DFT results

- rutile TiO2 (P42/mnm), Ru on Ti's site: HSE06 (remark: less sure for a partly filled d or f shell; the host's gap is unsure) (+1/0) level relative to the valence band maximum 1.60 eV, (+1/0) level's depth below the conduction band minimum 1.81 eV, (0/−1) level relative to the valence band maximum 2.15 eV, (0/−1) level's depth below the conduction band minimum 1.25 eV, (−1/−2) level relative to the valence band maximum 2.73 eV, (−1/−2) level's depth below the conduction band minimum 0.68 eV
- β-silicon nitride (P63/m), silicon-site cadmium, most favourable atomic arrangement for each defect charge: r2SCAN (remark: not checked against measurements) (−1/−2) level relative to the valence band maximum 0.96 eV, dε(-1/-2)/dP, referenced to the VBM 3 meV/GPa, ∂(E_CBM − ε(-1/-2))/∂P 11 meV/GPa